r2SCAN meta-GGA run on La1 Rb2 S4 Sc1 in P-3m1, trigonal finished: CBM effective mass = 0.86 m₀
r2SCAN meta-GGA run on Lu1 O4 Sb1 in C2/m, monoclinic finished: CBM effective mass = 0.51 m₀
HSEsol run on Hg2 Mg3 S5 in R3m, rhombohedral finished: CBM effective mass = 0.18 m₀
HISS run on Hg2SnSiAs4 in I-4 finished: CBM effective mass = 0.03 m₀
SCAN run on Ba2 Nb1 O6 Tl1 in Fm-3m, cubic finished: CBM effective mass = 0.32 m₀
DFT (PBEsol) run on I1 Na2 O6 Sc1 in R-3, rhombohedral finished: CBM effective mass = 0.73 m₀
DFT (PBEsol) run on Au1 I4 In1 in I-4, tetragonal finished: CBM effective mass = 0.29 m₀
DFT-LDA run on TiP2O6F2 in P-3 (remark: doubtful) finished: CBM effective mass = 3.19 m₀
PBEsol+U run on Hf1 Na2 O3 in C2/c, monoclinic finished: CBM effective mass = 0.49 m₀
r2SCAN meta-GGA run on K1 O6 Rb3 S1 Se1 in P3m1, trigonal finished: CBM effective mass = 2.33 m₀
DFT (PBEsol) run on As1 Bi1 La6 O12 in R-3, rhombohedral finished: CBM effective mass = 1.76 m₀
r2SCAN+SOC run on InAl4Sb5 in Imm2 (remark: doubtful) finished: CBM effective mass = 0.30 m₀